First-principles data

sodium fluoride (100)/silver aluminum selenide (110) junction by r2SCAN+rVV10 with HSE06 band edges -> valence offset (film less substrate) -3.64 eV, conduction offset (film less substrate) 2.89 eV
magnesium antimonate (001)/CsAuCl₃(001) junction by r2SCAN+rVV10 with HSE06 band edges -> valence offset (film less substrate) -2.57 eV, conduction offset (film less substrate) -0.135 eV